Computed values

B2 C2 Hg1 Li1 [P-3m1] by rVV10 -> lattice parameter along the a axis 2.777 Å, length of lattice vector c 9.740 Å, crystallographic density D_x 6.463 g cm⁻³, mean nearest-neighbour (NN) spacing 1.924 Å